## cubic boron nitride, V_B–C_B, charge -1, spin 1/2, about Cs symmetry, nucleus: N with 4 B at 1.56 to 1.59 Å, 2.43 Å from the atom with the most spin
DD-PBE0 on HSE06 geometries results
a_iso(¹⁴N): 7.59 MHz
¹⁴N dipolar HFCC A_dip (A∥ = A_iso + 2A_dip): 2.43 MHz
e²Qq/h (¹⁴N): 0.08 MHz
net spin within the atom's Voronoi cell: 0.038 electrons

## wurtzite aluminium nitride [P6_3mc], Y_Al–Li_Al, charge -1, spin 1/2, about Cs symmetry, nucleus: N with 3 Al at 1.82 to 1.84 Å and 1 Li at 1.95 Å, 3.08 Å from the atom with the most spin, mean of 2 alike
r2SCAN on HSE06 geometries results
remark: in a test radical the isotropic part was over 25% off the all-electron value
a_iso(¹⁴N): 7.63 MHz
¹⁴N dipolar HFCC A_dip (A∥ = A_iso + 2A_dip): 4.25 MHz